According to DFT-PBEsol, the coincidence interface of Al(111) with Al-terminated α-Al2O3(0001) (3:1 surface unit cells, twist angle 30°, in-plane strain in Al2O3 of 2.8% and 2.8%) (remark: not checked against measurements; an idealized interface) has a work of separation between the interfacial Al layer and the rest of the Al of 1.88 J m-2.